{"compound": "wet-etch step in which NH3 in water breaks the Si-F bond of Si(OH)3-F", "system": "3 further explicit waters, etchant at 1 mol/L, associative path", "method": "ωB97M-V/SMD//B3LYP-D4", "remark": "this method missed its lab check; the change with temperature is unreliable", "activation free energy at 80 °C (largest rise from the reactants or any earlier minimum) [kJ mol⁻¹]": 83.0, "common logarithm of the transition-state theory (TST) rate per bond per second in 1 molar etchant at 80 °C": 0.6}